Crystal, System, Theory, Remark, "Substitution energy (Hf taken from solid Hf, Si returned to solid Si) [eV]", "Segregation energy (from the like site 5.0 Å deep, negative if this site is favored) [eV]"
Hf in place of one Si atom in the top plane of the Si/Ti-terminated TiSi(210) surface, axes b < c < a, r2SCAN+rVV10 on rescaled rev-vdW-DF2 geometries, the same calculation in rev-vdW-DF2 missed its lab check on pure metals, 2.97, -0.73